{"formula": "Pt6 cluster on Rh(111)", "case": "lowest-energy 3D or upright configuration", "xc": "PBEsol", "r_min(Pt-Pt) within the cluster [Å]": 2.55, "minimum distance to surface Rh atoms [Å]": 2.51, "Bader charge transfer from the cluster to the support (positive when the cluster loses electrons) [e]": -0.69, "Hirshfeld-partitioned net spin moment on the supported cluster [μB]": 0.0, "metal–support adhesion energy of the whole cluster, with the free cluster held in its adsorbed shape (positive if bound) [eV]": 14.22}